Calculated properties

formula, symmetry, functional, remark, energy of mixing from BaAgSb and BaAuSb in the I41md structure [meV/atom]
AuAg₃Ba₄Sb₄, C2, MS-PBEl, doubtful: it includes the strain energy of another functional's geometry, 1.329
Au₃AgBa₄Sb₄, C2, r2SCAN+SOC, doubtful: it includes the strain energy of another functional's geometry, 1.487
AuAgBa₂Sb₂, Pc, r²SCAN, -, 2.094